Calculated properties

crystal	symmetry	system	method	result
rhombohedral Mn2Se3	R-3	-	GGA-PBEsol	net magnetization 1.1 μB/atom
Pb4S3Se	Cmmm	neutral Se-on-Pb antisite (site 3 of 4), 32-atom cell	r²SCAN	average displacement of first-nearest-neighbor atoms away from the defect site 0.093 Å; largest host-atom relaxation distance 0.382 Å
Pd3NiSi4	Pm	neutral Pd vacancy (site 2 of 3), 32-atom cell	AM05	N(E) within ~0.4 eV of E_F 0.299 states/eV per atom
orthorhombic BIn3P4	Pmm2	-	LDA	calculated band gap E_g 0.4 eV